| compound | symmetry | theory | E_f [eV per atom] |
|---|---|---|---|
| CrNbO4 | I-4m2 | r2SCAN+U | -2.69 |
| V2InC | R-3m | r²SCAN | -0.40 |
| Cs2GeO2S | C2/m | r2SCAN+rVV10 | -1.68 |
| Ho2Zn17 | P63/mmc | r²SCAN | -0.28 |